With LDA, we obtain for tetragonal PbTiO3 [P4mm] a harmonic mean of the directional hole effective masses of 0.434 m₀.